DFT results

Compound & Symmetry & System & Functional & Result & lab value \\
\hline
DyCu4Al8 & I4/mmm & - & DFT (r2SCAN) & modulus of rigidity (G) 74 GPa; Young's modulus of elasticity 184 GPa & - \\
Bi4O3(BO3)2 & P2_1/c & - & DFT (r2SCAN) & formation energy from the elements -1.8 eV/atom & - \\
Ti6C5 & C2/m & Ir at infinite dilution & DFT (r2SCAN) & dilute heat of solution of Ir 1.49 eV; Ir solution enthalpy at saturation 2.38 eV; lattice volume change per dissolved iridium atom -1.8 Å^3 & - \\
Sc7Ir2S2 & Imm2 & (0 1 3) surface plane & r²SCAN+rVV10 & surface energy σ 1.3 J m-2 & - \\
Zr4Sb3 & I-43d & - & r²SCAN+rVV10 & theoretical density 7.60 g/cc; energy above the lowest-energy combination of other phases 44 meV per atom; crystal binding energy relative to isolated atoms 5.43 eV/atom; DOS(E_F) 0.71 per eV per atom & - \\
ZnBe2Se3 & Cc & - & r²SCAN+rVV10 & volume 19 Å^3/atom & - \\
BaMn2Ru4O11 & P63mc & - & DFT (r2SCAN) & volume 11 Å^3/atom & - \\
AlGeTe3 & P-31m & (0001) surface plane & HSE06, as a correction to r²SCAN+rVV10 & ionization energy I from DFT-HSE06 5.51 eV; hybrid-functional (HSE06) electron affinity at the most stable facet 4.16 eV & - \\
LaRhSb & Pnma & (010) surface & DFT (r2SCAN) & r²SCAN adsorption energy of O -1.80 eV; E_ads of OH (r2SCAN) -1.94 eV; r2SCAN adsorption energy of O relative to that of OH 0.14 eV & - \\
Y3In & P6_3/mmc & neutral V_{Y} & DFT (PBEsol) & vacancy-induced Δμ_tot 0.00 μ_B & - \\
La7Ta3W4O30 & P-1 & - & r²SCAN+rVV10 & modulus of rigidity (G) 65 GPa; Young's modulus of elasticity 166 GPa & - \\
NaLiBi & P-62m & - & r²SCAN+rVV10 & theoretical density 5.38 g/cc; energy above the lowest-energy combination of other phases 35 meV per atom; crystal binding energy relative to isolated atoms 2.26 eV/atom; DOS(E_F) 0.35 per eV per atom & - \\
Ba2NiUO6 & Fm-3m & - & r²SCAN+U & formation energy from the elements -3.0 eV/atom & - \\
Ga2GeSe & I-42d & - & r²SCAN+rVV10 & theoretical density 5.15 g/cc; energy above the lowest-energy combination of other phases -2 meV per atom; crystal binding energy relative to isolated atoms 3.54 eV/atom & - \\
Ba3GeO5 & I4/mcm & - & DFT (r2SCAN) & electron DOS mass 0.46 m_0; DOS effective mass m_d* for holes 7.24 m_0; minimum interband spacing to the next-higher band over near-edge electron states 0.54 eV; minimum directional electron effective mass 0.42 m_0; electron effective mass in the heaviest direction 0.50 m_0; magnitude of the exchange splitting of the conduction band edge 0.00 eV & - \\
Ta5W11 & Pm & - & r²SCAN+rVV10 & elongation of the equilibrium morphology 1; degree of flatness of the equilibrium particle shape 1; weighted surface energy γ̄ (Wulff shape) 3.785 J m-2; nanoparticle formation energy (size 5 nm) 0.394 eV/atom; equilibrium morphology sphericity 0.96 & - \\
Sr3HgO & Pm-3m & (3 1 0) surface plane & r²SCAN+rVV10 & surface energy σ 0.7 J m-2 & - \\
LaAsTe & Pnma & - & hybrid DFT (HSE06) & calculated smallest direct gap 0.48 eV & - \\
Hf3Ni7 & P-1 & (-1 1 1) surface plane, spin polarisation off & DFT (r2SCAN) & surface energy σ 2.4 J m-2 & - \\
In2AlN3 & Cmc21 & - & DFT (r2SCAN) & calculated E_gap 1.4 eV & - \\
Ga24WB7N32 & P1 & - & DFT (r2SCAN) & formation energy from the elements -0.5 eV/atom & - \\
Cd4TeSe2S & I-42m & - & hybrid DFT (HSE06) & calculated smallest direct gap 1.51 eV; bandgap calculated with spin–orbit coupling (SOC) 1.37 eV; theoretical density 5.40 g/cc; energy above the lowest-energy combination of other phases 13 meV per atom & - \\
Ba2Ru3O8 & C2/m & - & DFT (r2SCAN) & net magnetic moment μ 0.0 μ_B/atom & - \\
Ni2In3 & P-3m1 & - & r²SCAN+rVV10 & theoretical density 8.84 g/cc; crystal binding energy relative to isolated atoms 3.78 eV/atom; DOS(E_F) 0.311 per eV per atom & - \\
P4O6 & P2_1/m & - & r²SCAN+rVV10 & theoretical density 2.46 g/cc; energy above the lowest-energy combination of other phases 191 meV per atom; crystal binding energy relative to isolated atoms 4.75 eV/atom & density = 2130 kg/m³ (298 K), cohesive energy = 4393.7 kJ/mol (enthalpy of atomisation at 298.15 K) \\
Lu7Nb8VC16 & P-1 & compare: mixture & PBEsol against the same mixture relaxed again & PBEsol energy relative to the mixture of competing phases 33 meV per atom & - \\
Pr12Ni6Cd & Im-3 & - & r²SCAN+rVV10 & modulus of rigidity (G) 19 GPa; Young's modulus of elasticity 51 GPa & - \\
Ti2SiAsTe2 & P-4m2 & - & DFT (r2SCAN) & net magnetic moment μ 0.0 μ_B/atom & - \\
Zr5Sn3S & P6_3/mcm & (0001) surface plane & the study of adsorption in HSE06 (starting from r²SCAN's structures) & ΔE_H* (HSE06) -0.92 eV & - \\
Bi8PdSi7O28 & P1 & - & DFT (r2SCAN) & volume 14 Å^3/atom & - \\
strontianite (SrCO3) & Pnma & - & hybrid DFT (HSE06) & net magnetic moment μ 0.0 μ_B/atom & - \\
LaGaTe2 & Cmcm & neutral V_{La} & r²SCAN+rVV10 & vacancy-induced Δμ_tot 0.00 μ_B & - \\